Calculated properties

elementary step Al(C2H5)F2* + * → Al(C2H5)F* + F* on NiAl(100) with Al termination
functional: r2SCAN+rVV10//rev-vdW-DF2
remark: this method puts whole depositions too far uphill
reaction energy (each species adsorbed separately): 0.17 eV

dissociation of aqueous [Zr(C6H6O7)(H2O)5]²⁺ into [Zr(C6H5O7)(H2O)5]⁺ and H⁺, ligand, in any protonation state: citrate
functional: ωB97M-V/C-PCM//B3LYP-D4 with no outer waters and a literature proton hydration energy
remark: the same calculation in ωB97M-V/SMD missed its lab check
pKa at 25 °C: -6.6